crystal & symmetry & theory & incompressibility [GPa] \\
\hline
ordered In$_{0.25}$Ga$_{0.75}$Sb & Amm2 & PBEsol & 49 \\
Fe2 Hf3 Ni1 & P4/mmm & HSE06 & 169 \\